Computed values

triclinic SrCaIrAuIn4 (space group P1), -1% biaxial strain parallel to (001) / HSE06 / calculated Eg 0.0 eV
monoclinic HfZrI4Cl2 (space group C2) / optB88-vdW / calculated Eg 0.0 eV
tetragonal Ca7Bi3O2 (space group I4/mmm), +2.4% biaxial strain parallel to (001) / PBEsol (remark: doubtful) / energy difference ΔE with respect to the unstrained lattice 5.407 meV/atom
MoPt5Cu4 (space group P4/mmm), -2% biaxial strain in the (001) plane / PBEsol / average volume per atom 13 Å³ per atom
WC-type niobium nitride, sheared by +1.5% between the [0001] and [11-20] axes / HSE06 / density of states N(E) averaged over approximately EF ± 0.2 eV 0.027 states/eV per atom
Co3PtNi2 (space group P2/m) / PET-OMat-S (machine-learned potential) / formation energy from the elements 0.0 eV/atom
orthorhombic SrHgF4 (space group Cmcm) / PET-MAD-S 1.6 (machine-learned potential) (remark: without LO-TO splitting) / top zone-centre optical mode 517 1/cm
tetragonal Ag2MgSiO4 (space group I-4), under 6 GPa pressure / HSE06 / calculated minimum direct energy gap 2.835 eV